compound & symmetry & method & calculated band gap with SOC [eV] \\
\hline
Ca$_{2}$Pt$_{7}$GaAs$_{3}$ & No. 119 & r²SCAN & 0.00 \\
Ba$_{2}$CuAu$_{4}$Ge$_{3}$ & No. 115 & r²SCAN & 0.00 \\
Y$_{3}$Sb$_{2}$S & No. 71 & r2SCAN+rVV10 & 0.00 \\
FeAu$_{4}$ & No. 139 & r²SCAN & 0.00 \\